DFT results

beta-PdZn (112) surface in P4/mmm, #123
functional: r2SCAN
work function: 4.48 eV

Ge2RuSc2 (20-1) surface in C2/m, #12
functional: r2SCAN
work function: 3.35 eV

C2ScW (10-14) surface in R-3m, #166
functional: r2SCAN
work function: 3.75 eV

Cu5O3 (0001) surface in P-3m1, #164
functional: r2SCAN
work function: 5.23 eV